Calculated properties

GdMgAl₄ in F4̄3m, No. 216 by r²SCAN => largest atomic moment 7.37 μB, magnetisation 0.81 T, size of the spin polarisation at Fermi level 25 %, lead of parallel spins over the best other order 22 meV per magnetic atom